Computed values

According to HSE06 with spin–orbit coupling, the InxAl1−xAs (x = 0.0625)/Al0.1875Ga0.8125As0.6875P0.3125 heterojunction (substrate: GaAs(001)) has an electron barrier from the first layer into the second of 0.162 eV, a hole barrier from the first layer into the second of -0.309 eV, a calculated first layer's gap of 1.92 eV and a calculated second layer's gap of 1.78 eV.
According to HSE06 with spin–orbit coupling, the InxGa1−xAs (x = 0.3125)/Al0.8125Ga0.1875As0.6875Sb0.3125 heterojunction (substrate: GaAs(001)) has an electron barrier from the first layer into the second of 0.443 eV, a hole barrier from the first layer into the second of -0.00128 eV, a calculated first layer's gap of 0.878 eV and a calculated second layer's gap of 1.32 eV.
At the a dielectric-dependent hybrid with spin–orbit coupling level, the KTaxSb1−xO3 (x = 0.5)/SrxPb1−xTiO3 (x = 0.5) heterojunction (substrate: Sr0.5Pb0.5TiO3(001)) (remark: this method failed a lab check: barrier for electrons) shows an electron barrier from the first layer into the second of -1.13 eV.
According to HSE06 with spin–orbit coupling, In0.875Al0.125As0.1875P0.75Sb0.0625/InAs on InAs(001) has an electron barrier from the first layer into the second of -0.475 eV, a hole barrier from the first layer into the second of -0.113 eV, a calculated first layer's gap of 0.888 eV and a calculated second layer's gap of 0.300 eV.
At the HSE06 with spin–orbit coupling level, the In0.125Al0.3125Ga0.5625N/AlxGa1−xN (x = 0.125) heterojunction (substrate: GaN(0001)) shows an electron barrier from the first layer into the second of 0.139 eV, a calculated first layer's gap of 3.24 eV and a calculated second layer's gap of 3.47 eV.
According to HSE06 with spin–orbit coupling, the AlxGa1−xAs (x = 0.75)/In0.375Al0.25Ga0.375As0.125P0.875 heterojunction (substrate: AlAs(001)) has an electron barrier from the first layer into the second of 0.0297 eV, a hole barrier from the first layer into the second of 0.102 eV, a calculated first layer's gap of 1.97 eV and a calculated second layer's gap of 2.10 eV.
According to HSE06 with spin–orbit coupling, the Ge/In0.0625Al0.9375As0.75P0.125Sb0.125 heterojunction (substrate: GaAs(110)) (remark: this method failed a lab check: barrier for electrons) has an electron barrier from the first layer into the second of -0.0599 eV.
According to a dielectric-dependent hybrid with spin–orbit coupling, the CaHfO3/LaGaxSc1−xO3 (x = 0.25) heterojunction (substrate: SrTiO3(001)) (remark: this method failed a lab check: barrier for electrons) has an electron barrier from the first layer into the second of 0.156 eV.
At the HSE06 with spin–orbit coupling level, Ge/Si0.125Ge0.875 on Si0.75Ge0.25(110) shows an electron barrier from the first layer into the second of -0.0214 eV, a hole barrier from the first layer into the second of 0.138 eV, a calculated first layer's gap of 0.432 eV and a calculated second layer's gap of 0.549 eV.
According to HSE06 with spin–orbit coupling, the AlSb/In0.1875Al0.375Ga0.4375Sb heterojunction (substrate: Al0.1875Ga0.8125Sb(001)) has an electron barrier from the first layer into the second of -0.174 eV, a hole barrier from the first layer into the second of -0.337 eV, a calculated first layer's gap of 1.47 eV and a calculated second layer's gap of 0.962 eV.
According to HSE06 with spin–orbit coupling, the AlAs/AlP heterojunction (substrate: AlAs0.4375P0.5625(001)) has an electron barrier from the first layer into the second of -0.273 eV, a hole barrier from the first layer into the second of 0.534 eV, a calculated first layer's gap of 1.82 eV and a calculated second layer's gap of 2.08 eV.
At the a dielectric-dependent hybrid with spin–orbit coupling level, the BaxSr1−xHfO3 (x = 0.5)/SrSnxTi1−xO3 (x = 0.25) heterojunction (substrate: SrSnO3(001)) (remark: this method failed a lab check: barrier for electrons) shows an electron barrier from the first layer into the second of -1.88 eV.
At the HSE06 with spin–orbit coupling level, the AlxGa1−xP (x = 0.4375)/GaP heterojunction (substrate: GaP(110)) shows an electron barrier from the first layer into the second of 0.269 eV, a hole barrier from the first layer into the second of -0.253 eV, a calculated first layer's gap of 2.20 eV and a calculated second layer's gap of 2.22 eV.
According to HSE06 with spin–orbit coupling, the AlxGa1−xSb (x = 0.4375)/ZnSe1−xTex (x = 0.875) heterojunction (substrate: GaSb(110)) (remark: this method failed a lab check: barrier for electrons) has an electron barrier from the first layer into the second of -0.0363 eV.
At the HSE06 with spin–orbit coupling level, the ZnTe/ZnxCd1−xSe (x = 0.25) heterojunction (substrate: ZnTe(001)) shows an electron barrier from the first layer into the second of -1.26 eV, a hole barrier from the first layer into the second of 0.744 eV, a calculated first layer's gap of 1.99 eV and a calculated second layer's gap of 1.47 eV.
According to HSE06 with spin–orbit coupling, the GaAs1−xSbx (x = 0.6875)/Al0.8125Ga0.1875As0.4375Sb0.5625 heterojunction (substrate: GaSb(001)) has an electron barrier from the first layer into the second of 0.504 eV, a hole barrier from the first layer into the second of 0.431 eV, a calculated first layer's gap of 0.300 eV and a calculated second layer's gap of 1.24 eV.